formula; space group; system; lab value; functional; remark; result
ordered Ta0.5Nb0.5P; Cm, No. 8; -; -; GGA-PBEsol; -; formation enthalpy -1.06 eV atom⁻¹
LiSbO2; P4mm; sheet, 2 layers; -; rVV10; -; calculated electronic band gap 1.33 eV
Ni2B; I4/mcm, No. 140; phosphorus substituting for boron (P_B), on 1 of 8 sublattice sites; -; GGA-PBE; doubtful: it includes the strain energy of another functional's geometry; substitution energy E_sub 0.04 eV
TiGa3; -; (100) film, about 8 Å thick, with Al for the outermost Ga; -; GGA-PBE; -; vacuum work function 4.39 eV
Ge-I; -; (111) surface plane, film thickness: 6.5 Å, termination: H; -; r²SCAN; doubtful: it includes the strain energy of another functional's geometry; surface formation energy with respect to the bulk and H2 molecules 0.306 J m-2
Rb2CdHgF6; Fm-3m; -; -; HSE06@PBE; -; calculated electronic band gap 3.57 eV
alpha-MnSO4; -; -; formation enthalpy -1065.2 kJ/mol (orthorhombic); revTPSS; doubtful: it includes the strain energy of another functional's geometry; formation enthalpy -1.42 eV atom⁻¹
KF; Fm-3m; (001) surface, 10.8 Å film; -; GGA-PBE; -; electron affinity χ 0.83 eV
TaSbO5; Amm2; neutral Ta vacancy, 28-atom cell, from the pure elements; -; MACE-MPA-0+D3(BJ) (machine-learned potential); -; ΔEf 16.97 eV
ordered AlP0.2As0.6Sb0.2; Cm, No. 8; -; -; r²SCAN; doubtful; effective mass of electrons 0.33 m₀
NbW2Mo2C5; P3m1; Ti substituting for W (site 2 of 2), 1 in 8; -; r²SCAN+rVV10; doubtful: it includes the strain energy of another functional's geometry; substitution energy E_sub 0.37 eV
Hf3Sb; P63/mmc, No. 194; (0001) surface plane, film thickness 7.7 Å; -; GGA-PBE; -; surface formation energy 1.20 J m-2
V2SnPtS4Se4; -; freestanding sheet; -; PW91; -; calculated electronic band gap 0.00 eV
Au5Sn; R32; Zn substituting for Sn, 1 in 4; -; PET-OMAD-S (machine-learned potential); -; substitution energy E_sub -0.24 eV
W; Im-3m; (110) surface, 20.1 Å film; W (Im-3m): mean surface energy 2.8 J/m² (solid-vapor surface); vdW-DF-cx; doubtful: it includes the strain energy of another functional's geometry; surface formation energy 3.78 J m-2
ordered Al0.5Ga0.5Cl3; C2, No. 5; -; -; PBE+D3(BJ); doubtful; effective mass of electrons 1.02 m₀
HfZrC; Pmn21, No. 31; molybdenum substituting for hafnium (Mo_Hf), on 1 of 8 sublattice sites; -; GGA-PBE; -; density of states N(E) averaged over approximately EF ± 0.4 eV 0.602 states/eV per atom
TaAl; P-6m2, No. 187; (11-20) surface plane, film thickness 7.3 Å; -; WC; doubtful: it includes the strain energy of another functional's geometry; surface formation energy 2.29 J m-2
VWSi4; Cmmm; (010) surface, 7.8 Å film; -; r²SCAN+rVV10; -; vacuum work function 4.46 eV
VNbO4; I41md; -; -; LAK; -; largest on-site spin moment 1.740 Bohr magnetons
ordered Mg0.25Zn0.5Hg0.25Te; I-42m, No. 121; -; -; PBE0@PBE; -; calculated electronic band gap 2.46 eV
Cs2GeCl6; Fm-3m, No. 225; (111) surface plane, film thickness 17.7 Å; -; HSE; -; electron affinity χ 3.90 eV
TaSnS2; P63/mmc, No. 194; neutral sulfur vacancy defect (Vac_S), 32 atoms per supercell; -; GGA-PBEsol; -; "mean outward relaxation of the nearest neighbours around the defect -0.083 Å; maximum displacement of a host atom from its unrelaxed position 0.089 Å"
Pb4SnS2Te3; R-3m, No. 166; -; -; MACE-MPA-0 (machine-learned potential); -; B0 42 GPa